Calculated properties

With HISS, we obtain for oxygen vacancy in amorphous indium–tungsten oxide (In:W atomic ratio 14:1) (remark: a learned potential made the glass; not checked against measurements; single trapped electrons weren't searched, and may be lower in hybrids; some of its traps are shallow in r2SCAN, and may ionise in a larger cell; leaves out sites that trap nothing; at some sites another trap is over 1 eV lower) a σ[ε(+2/0)], site-to-site of 0.59 eV, a standard deviation of the (+2/0) charge transition level over sites, after any downhill hop in each charge state of 0.49 eV and a standard deviation across sites of the ε(+2/0) level, with the +2 and 0 states at the same site of 0.31 eV.
Calculations on H interstitial in amorphous In-Mg-Zn-O (In:Mg:Zn = 3:1:2) with DD-PBE0 (remark: a learned potential made the glass; not checked against measurements) yield a site-to-site standard deviation of the charge transition level ε(+1/-1) with the -1 state restricted to the hydride of 0.25 eV.
Calculations on the N-for-O substitution in amorphous In-Ga oxide with 1 In to every 5 Ga with HISS (remark: a learned potential made the glass; not checked against measurements, and a related check on crystals missed; a single hole may be bound too weakly) yield a σ[ε(+1/0)], site-to-site of 0.52 eV, a σ[ε(0/-1)], site-to-site of 0.48 eV, a std. dev. among sites of the +1/0 transition energy level w.r.t. the VBM of 0.48 eV and a std. dev. among sites of the 0/-1 transition energy level w.r.t. the VBM of 0.45 eV.
With DD-PBE0, we obtain for H interstitial in amorphous Al-Sn-Zn-O (Al:Sn:Zn = 1:2:4) (remark: a learned potential made the glass; not checked against measurements; some of its traps are shallow in r2SCAN, and may ionise in a larger cell) a σ[ε(+1/-1)], site-to-site of 0.25 eV and a standard deviation of the (+1/-1) charge transition level over sites, after any downhill hop in each charge state of 0.29 eV.
With hybrid DFT (HSE06), we obtain for an O vacancy in amorphous In2O3 (in cells of 150 atoms) (remark: a learned potential made the glass; not checked against measurements; the RPA puts such levels lower in energy; only 11 of 24 sites gave a value; leaves out sites that trap nothing; some of its traps are shallow in r2SCAN, and may ionise in a larger cell) a standard deviation across sites of the ε(+2/0) level, with the +2 and 0 states at the same site of 0.31 eV.
Calculations on O_i in a-In-Zn-O (In:Zn = 1:1) with HSE06 (relaxed in HSE06) (remark: a learned potential made the glass; not checked against measurements, and a related check on crystals missed) yield a σ[ε(0/-2)], site-to-site of 0.13 eV and a std. dev. among sites of the 0/-2 transition energy level w.r.t. the VBM of 0.14 eV.